Computed values

pristine Ru(0001), C atom (bonded to 2 H, C and Si) of intact adsorbed (3-aminopropyl)triethoxysilane, areal coverage of 0.63 per square nanometer by r2SCAN ΔSCF on r2SCAN+rVV10 geometries (remark: not checked against measurements) => core-level C 1s binding-energy shift (relative to C bonded to 2 H, C and Si in gaseous APTES, after adding the adsorbate-free surface's work function) 0.11 eV, initial-state part of the C 1s shift (relative to C bonded to 2 H, C and Si in gaseous APTES, after adding the adsorbate-free surface's work function) 2.67 eV, final-state (screening) part of the C 1s shift (relative to C bonded to 2 H, C and Si in gaseous APTES, after adding the adsorbate-free surface's work function) -2.56 eV
bare C54-TiSi2(001), B atom (bonded to 3 C, and to Si of the surface) of intact adsorbed BMe3, coverage 0.64 per nm² by PBEsol ΔSCF on r2SCAN+rVV10 geometries (remark: not checked against measurements; the thin slab distorts; the surface is metastable, as it has a lower form; a bond of the surface opens) => core-level B 1s binding-energy shift (relative to B bonded to 3 C in gaseous BMe3, after adding the adsorbate-free surface's work function) -3.57 eV
pristine Rh(111), ordered monolayer of the sulfonic acid C4H10O3S (R-SO3H → RSO3* + ½ H2, R = butyl), areal density 3.22 nm⁻², 1-molecule supercell by BEEF-vdW on rev-vdW-DF2 geometries (remark: this kind of calculation missed its lab check; such changes were mostly too negative) => change in work function after coating (Δφ) -1.96 eV
interstitial Cu near the interface of amorphous Al2O3 on amorphous InGaZn4O7, 1.8 Å into the amorphous Al2O3 from interface 1, bonded to 4 O at charge +3, bonded to 4 O at charge +1 by HSE06 (remark: one site in one model) => integrated spin density in charge state +1 0.00 μB, shortest bond distance from the Cu atom, to a neighbouring O, charge state +1 1.919 Å, IAO charge on the copper atom (q = +1) 0.83 e
the reaction Hf(cyclo[CCHCHCHCH])Cl* → Hf(cyclo[CCHCHCHCH])* + Cl* on Hf/N-terminated HfN(100) by harmonic transition-state theory on RPBE//rev-vdW-DF2 => base-10 logarithm of the forward reaction rate constant in s⁻¹ at 200 °C 0.3, base-10 logarithm of the forward reaction rate constant in s⁻¹ at 300 °C 2.5, base-10 logarithm of the forward reaction rate constant in s⁻¹ at 400 °C 4.0, log10 of the reverse rate constant in s⁻¹ at 300 °C, per site at unit coverages 8.2
wurtzite GaN [P63mc], pair made of a germanium substitutional on gallium and a fluorine interstitial, charge +1, spin 1/2, about C1 symmetry, nucleus: Ga with 4 N at 1.95 to 1.97 Å, 2.65 Å from the atom with the most spin by HSE06 (remark: this charge is never the stable one; the isotropic part lacks core polarization) => Fermi contact term for ⁶⁹Ga -34.1 MHz, axial hyperfine coupling constant b of ⁶⁹Ga (with A∥ = a + 2b) 0.88 MHz
alpha-Al2O3, pair made of a chlorine substitutional on oxygen and a zinc substitutional on aluminum, charge +1, spin 1/2, about C1 symmetry, nucleus: Al with 6 O at 1.82 to 2.01 Å, 1.87 Å from the atom with the most spin by PBEsol on HSE06 geometries => ²⁷Al quadrupolar coupling constant -3.11 MHz, spin-up minus spin-down electron count in the atom's Voronoi cell -0.005 electrons
Al/H co-substituted polar orthorhombic HfO2, Al at 3.12% of the cation sublattice and H at 1.56% of the anion sublattice, unstressed, one Hf31AlO63H SQS, uniform polarization inversion, polar → tetragonal → reversed polar by r2SCAN+rVV10 (remark: the tetragonal structure is distorted) => mean anion–cation relative displacement 0.549 Å, effective charge per anion over the polarisation reversal path -1.94 e